First-principles data

## Br₂Cl₂Cs₂Cu (Cmce)
r2SCAN+rVV10 results
effective valence band density of states (300 K): 8.5e+19 per cm³
valence-band separation Ev1 − Ev2 within the VBM spin channel: 0.05 eV
energy offset to the valence-band maximum of the other spin channel: 0.61 eV

## AsNiO₄ (I4₁md)
r2SCAN+U results
effective valence band density of states (300 K): 1.3e+20 per cm³
valence-band separation Ev1 − Ev2 within the VBM spin channel: 0.36 eV
energy offset to the valence-band maximum of the other spin channel: 0.42 eV

## Cl₆CuRbV (C2)
r2SCAN+U+rVV10 results
effective valence band density of states (300 K): 5.8e+20 per cm³
valence-band separation Ev1 − Ev2 within the VBM spin channel: 0.01 eV
energy offset to the valence-band maximum of the other spin channel: 0.36 eV

## Ba₄F₄FeGa₂S₆ (Pnma)
r²SCAN results
effective valence band density of states (300 K): 1.2e+21 per cm³
valence-band separation Ev1 − Ev2 within the VBM spin channel: 0.00 eV
energy offset to the valence-band maximum of the other spin channel: 0.93 eV

## Ac₂PuRb₃Te₆ (C2/m)
r2SCAN+rVV10 results
effective valence band density of states (300 K): 1.2e+20 per cm³
valence-band separation Ev1 − Ev2 within the VBM spin channel: 0.00 eV
energy offset to the valence-band maximum of the other spin channel: 0.43 eV

## Cl₆CrMnNa (P3̄1c)
r2SCAN+U results
effective valence band density of states (300 K): 3.8e+20 per cm³
valence-band separation Ev1 − Ev2 within the VBM spin channel: 0.00 eV
energy offset to the valence-band maximum of the other spin channel: 0.90 eV

## DyMnO3 (Pnma)
r2SCAN+U results
effective valence band density of states (300 K): 1.1e+20 per cm³
valence-band separation Ev1 − Ev2 within the VBM spin channel: 0.55 eV
energy offset to the valence-band maximum of the other spin channel: 1.71 eV

## K₃Np₂PuS₆ (C2/m)
r2SCAN+rVV10 results
effective valence band density of states (300 K): 1.6e+20 per cm³
valence-band separation Ev1 − Ev2 within the VBM spin channel: 0.02 eV
energy offset to the valence-band maximum of the other spin channel: 2.12 eV